Calculated properties

At the LDA level, orthorhombic Sr2Ni2Si5Ge [Amm2] (remark: doubtful: it includes the strain energy of another functional's geometry) shows an E_mix (ref. SrNiSi3 and SrNiGe3, both I4mm) of 2.440 meV/atom.